bare Rh(111), Cl atom (in Cl5W; bonded to W) of reacted WCl6 (split into Cl5W (on Rh) and Cl (on Rh)), coverage 1.01 per nm²
functional: r²SCAN ΔSCF on r²SCAN+rVV10 geometries
remark: not checked against measurements; other products may be lower
initial-state Cl 2p3/2 chemical shift referenced to W-bonded Cl in the free WCl6 molecule, after adding the surface's pre-adsorption work function: -1.16 eV

amorphous Al2O3 with a surface OH density of 7.2 nm⁻², Cl atom (bonded to 3 F) of intact adsorbed ClF3, at a coverage of 0.90/nm²
functional: r²SCAN ΔSCF on r²SCAN+rVV10 geometries
remark: not checked against measurements; one small patch, and a learned potential made the glass; the surface is metastable, as it has a lower form; at best metastable, as a reacted form is lower; functionals disagree widely
initial-state component of the Cl 2p3/2 binding energy shift with respect to Cl coordinated by 3 F atoms in gaseous ClF3: -0.87 eV

bare Si(100), with buckled dimers (p(2×2)), Cl atom (in Cl2OW; bonded to W; one of 2 alike) of reacted WOCl4 (split into Cl2OW (on Si) and 2 × Cl (on Si)), coverage 0.85 per nm²
functional: r²SCAN ΔSCF on r²SCAN+rVV10 geometries
remark: not checked against measurements; other products may be lower
Cl 2p3/2 XPS shift due to initial-state effects, relative to W-bound Cl in WOCl4 vapor: 0.21 eV

bare h-La2O3(0001), Cl atom (bonded to 3 La of the surface) of the adsorbed product of the step MoO2Cl2 → MoO2Cl* + Cl*, at a coverage of 0.83/nm²
functional: r²SCAN ΔSCF on r²SCAN+rVV10 geometries
remark: not checked against measurements; the product may have lower forms
Cl 2p3/2 XPS shift due to initial-state effects, relative to Mo-bound Cl in MoO2Cl2 vapor: -2.22 eV